DFT results

## Bi4Sb2Te6S3, sheet
vdW-DF-C09 results
remark: doubtful: it includes the strain energy of another functional's geometry
E_mix (reference: Bi₄Sb₂Te₉ and Bi₄Sb₂S₉ sheets of the same type): 30.42 meV atom⁻¹

## Bi₄Sb₂Te₄S₅, two-dimensional structure
PET-OMAD-S (machine-learned potential) results
E_mix (reference: Bi₄Sb₂Te₉ and Bi₄Sb₂S₉ sheets of the same type): 36.35 meV atom⁻¹